## α-cristobalite SiO2(101) with 4.9 single silanols per nm², band of the B-O stretch of O bonded to B and Si (mixed with the symmetric B-O stretch of OH bonded to B; one mode per cell) at the reacting site before the step B-O-H* + Hf(NMe2)4 → B-O-Hf(NMe2)3* + HNMe2 (earlier: BCl3 binds at O-H and loses Cl as HCl, then H2O replaces the grafted group's Cl with OH, releasing HCl (twice)), 1.6 nm² cell
rev-vdW-DF2 results
remark: not checked against measurements
infrared intensity (per cell, field normal to the surface): 220 km/mol